DFT results

rhombohedral Bi₂SnSe₄ (R-3m) by r²SCAN with spin-orbit coupling => electronic band gap (r2SCAN meta-GGA, SOC included) 0.09 eV